DFT results

vacuum-separated Hf0.5Zr0.5O2 (101) slab containing 5 cation planes and constructed from the tetragonal structure (space group P42/nmc), indexing cell 3.6 × 3.6 × 5.2 Å, alternate-plane Hf/Zr order, adsorbate per face: 1 O as peroxide per 45 Å² / PBEsol on r2SCAN+rVV10 geometries (remark: not checked against measurements) / surface energy per unit area (mean of both faces, relative to the crystal and free O2 at 0 K): 1.15 J/m^2 / energy with respect to the bulk monoclinic (P21/c) phase and isolated O2 at 0 K: 429.9 meV per cation / relative energy of the parent bulk polymorph, referenced to bulk monoclinic P21/c: 106.6 meV per cation / ΔE_rxn for bare film + O2 → surface peroxide, per O added (negative if exothermic): -0.192 eV / magnitude of the vacuum potential step across the slab: 0.01 eV
a free-standing (100) film of 6 cation layers cut from polar orthorhombic (Pca21) HfO2, polar axis c, with 1 × (O replaced by NH) on each face per 25 Å² cell / PBEsol on r2SCAN+rVV10 geometries (remark: not checked against measurements) / surface energy per unit area (mean of both faces, relative to the crystal and free NH3 and H2O at 0 K): 2.24 J/m^2 / energy measured from bulk monoclinic (P21/c) and reservoirs of free NH3 and H2O at 0 K: 649.3 meV per cation / relative energy of the parent bulk polymorph, referenced to bulk monoclinic P21/c: 60.0 meV per cation / E_sub per O replaced by NH (referenced to the clean slab, NH3 consumed, H2O formed, negative if favored): 0.961 eV